Calculated properties

r²SCAN run on monoclinic Co2Ru5 [C2/m] (remark: the magnetic order is undecided) finished: largest atom-resolved magnetic moment = 2.07 μ_B, saturation magnetic polarisation Js = 0.51 T, absolute DOS spin polarization at EF = 21 %, energetic preference for ferromagnetism over the lowest-lying alternative ordering = 1 meV per magnetic atom
r²SCAN+U run on tetragonal SrCuF4 [I4/mcm] finished: largest atom-resolved magnetic moment = 0.79 μ_B, saturation magnetic polarisation Js = 0.00 T, energetic preference for ferromagnetism over the lowest-lying alternative ordering = -1 meV per magnetic atom
r²SCAN+rVV10 run on Ag4CoS3 [P-1] finished: largest atom-resolved magnetic moment = 2.21 μ_B, saturation magnetic polarisation Js = 0.00 T, energetic preference for ferromagnetism over the lowest-lying alternative ordering = -55 meV per magnetic atom
r²SCAN run on Cu2RuO6 [P321] finished: largest atom-resolved magnetic moment = 0.74 μ_B, saturation magnetic polarisation Js = 0.07 T, absolute DOS spin polarization at EF = 3 %
r²SCAN+U run on V2B2O5 [P21/c] finished: largest atom-resolved magnetic moment = 2.25 μ_B, saturation magnetic polarisation Js = 0.00 T, energetic preference for ferromagnetism over the lowest-lying alternative ordering = -67 meV per magnetic atom
r²SCAN run on VWCu2 [Ibam] finished: largest atom-resolved magnetic moment = 1.37 μ_B, saturation magnetic polarisation Js = 0.00 T, absolute DOS spin polarization at EF = 0.00 %, energetic preference for ferromagnetism over the lowest-lying alternative ordering = -66 meV per magnetic atom
r²SCAN run on Cu3ZrO4 [P1] finished: largest atom-resolved magnetic moment = 0.60 μ_B, saturation magnetic polarisation Js = 0.00 T, absolute DOS spin polarization at EF = 0.00 %, energetic preference for ferromagnetism over the lowest-lying alternative ordering = -36 meV per magnetic atom
r²SCAN run on monoclinic Ca3MoO5 [C2/m] finished: largest atom-resolved magnetic moment = 0.47 μ_B, saturation magnetic polarisation Js = 0.00 T, energetic preference for ferromagnetism over the lowest-lying alternative ordering = -5 meV per magnetic atom